First-principles data

PBEsol gives the (010) surface of CaCd2C3N6 (C2/m) (5.3 Å film) an ionization potential of 5.27 eV.